BaZn3(NH2)3ClF4 (P1) by DD-r2SCANH with spin-orbit coupling → excess of the smallest direct bandgap over the fundamental bandgap at the DD-r2SCANH level 0.07 eV